Simulation summary

## hexagonal CuAu₅ [P6̄2m]
r²SCAN results
a-axis length: 4.959 Å
lattice constant c: 4.714 Å

## ZnSiO3 [Ibam], Sb substituting for Si, 1 in 12
GGA-PBEsol results
a-axis length: 9.322 Å
unit cell dimension b: 10.77 Å
lattice constant c: 5.594 Å
average of the 4 shortest interatomic distances from the doping site: 1.966 Å
relative change in volume per atom: 0.247 %

## monoclinic TaInO₄ [C2/m], Hf on the Ta site, 1 in 6
HSE results
a-axis length: 13.26 Å
unit cell dimension b: 3.895 Å
lattice constant c: 6.990 Å
average of the 6 shortest interatomic distances from the doping site: 2.076 Å
relative change in volume per atom: 1.259 %

## IrPtCuAl [F-43m], Pd substituting for Pt, 1 in 8
r²SCAN results
a-axis length: 5.984 Å
average of the 8 shortest interatomic distances from the doping site: 2.583 Å
relative change in volume per atom: -0.066 %

## trigonal TiZnF₆ [P3̄1c], Hf on the Ti site, 1 in 6
r²SCAN results
a-axis length: 4.991 Å
lattice constant c: 9.275 Å
average of the 6 shortest interatomic distances from the doping site: 2.001 Å
relative change in volume per atom: 1.757 %

## In7GaAs7Sb [Cm], Cd substituting for In (site 1 of 5), 1 in 14
r²SCAN results
a-axis length: 12.27 Å
unit cell dimension b: 8.565 Å
lattice constant c: 8.658 Å
average of the 4 shortest interatomic distances from the doping site: 2.674 Å
relative change in volume per atom: -0.238 %

## monoclinic FeRb₃O₃ [C2/m]
HSE results
a-axis length: 7.426 Å
unit cell dimension b: 11.61 Å
lattice constant c: 6.829 Å

## monoclinic Cu₂SiTe₃ [Cc], Sb on the Te site (site 3 of 3), 1 in 18
r²SCAN results
a-axis length: 7.244 Å
unit cell dimension b: 12.56 Å
lattice constant c: 7.249 Å
average of the 4 shortest interatomic distances from the doping site: 2.518 Å
relative change in volume per atom: -0.192 %

## tetragonal Nb₃Sr₄O₁₀ [I4/mmm], Y on the Sr site (9-fold site), 1 in 8
r²SCAN results
a-axis length: 4.042 Å
lattice constant c: 28.40 Å
relative change in volume per atom: -0.775 %

## monoclinic KCrC₄H₄O₁₀ [C2/m]
GGA-PBEsol results
a-axis length: 6.620 Å
unit cell dimension b: 7.091 Å
lattice constant c: 10.03 Å

## orthorhombic TaY₃O₇ [Cmcm], Mo on the Ta site, 1 in 4
r²SCAN results
a-axis length: 7.398 Å
unit cell dimension b: 10.47 Å
lattice constant c: 7.458 Å
average of the 6 shortest interatomic distances from the doping site: 1.965 Å
relative change in volume per atom: -0.348 %

## Zr4Os [P-1]
r²SCAN results
a-axis length: 3.310 Å
unit cell dimension b: 5.847 Å
lattice constant c: 5.848 Å
calculated density: 8.853 g/cc
mean nearest-neighbor separation: 2.827 Å
average bond length from Os to its 8 closest atoms: 2.827 Å